- AsSeCl (P63mc): LC-ωPBE theoretical VBM–CBM gap 5.6 eV
- orthorhombic Mn3FeB2 (Fmm2), -1% biaxial strain in the (001) plane: DFT-r2SCAN DOS near E_F (about ±0.2 eV) 0.825 states/eV per atom, strain energy per atom 2.320 meV/atom, avg. in-plane stress (+ = tension) -4.912 GPa